Simulation summary

Compound; Symmetry; System; Method; Remark; Result; measured
GaAl5AsP5; Pmm2; -; DFT (PBE); -; formation energy from the elements -0.6 eV per atom; -
ordered Mg0.5Zn0.5S; Pmc21; -; DFT (PBE); -; "ρ 2.953 g/cm^3; mean NN distance 2.385 angstrom; average distance d_avg from Zn to the 4 nearest atoms 2.371 angstrom; average distance d_avg from Mg to the 4 nearest atoms 2.455 angstrom"; -
boron arsenide; P63/mmc; 2D sheet, 3L; HSEsol; -; theoretical band-gap energy 0.4 eV; bulk BAs (zincblende, F-43m): band gap 1.82 eV
Ge3HfSi2N8; C2; -; PET-MAD-S 1.6+D3(BJ) (machine-learned potential); -; atomic volume 11 Å3/atom; -
indium phosphide(110) surface; -; 4.2 Å thick layer; DFT (PBEsol); -; ionization energy 5.4 eV; ionisation energy 5.69 eV (zincblende, (110) face, 300 K, photoemission)
Si4C3Ge; Amm2; neutral C_i center, cell size N_atoms = 48; DFT (PBEsol); -; electronic density of states near the Fermi level (within about 0.4 eV) 0.065 states/eV per atom; -
Cd4Zn2S3Se3; P3m1; As_S center (next to 1 Cd and 3 Zn), 1 in every 9 substituted; r2SCAN meta-GGA; doubtful; substitution energy 2.2 eV; -
Hf2TiS6; C2/m; 2D sheet, 2L; DFT-LDA; doubtful: the cells may differ in a second way, such as a distortion that only some of them made, so their differences needn't come from the stated change; electron band mass 0.48 m_0; -
ordered CuIn0.5Al0.5O2(10-10) surface; P-3m1; 8.0 Å thick layer; DFT (PBEsol); -; ionization energy 4.9 eV; -
cuprite cuprous oxide(111) surface; -; 12.2 Å thick layer; r2SCAN meta-GGA; -; "mean NN distance 1.840 angstrom; z_max − z_min of the slab's atomic positions 11.12 angstrom; minimum atomic pair distance r_min 1.815 angstrom"; -
tetragonal calcium titanate; -; -; DFT (PBEsol); -; formation energy from the elements -3.3 eV per atom; CaTiO3 (perovskite, Pnma): formation enthalpy -1658.5 kJ/mol (298 K)
ordered HgS0.5Se0.5(010) surface; Cm; 10.6 Å thick layer; DFT (PBEsol); -; electron affinity 4.8 eV; -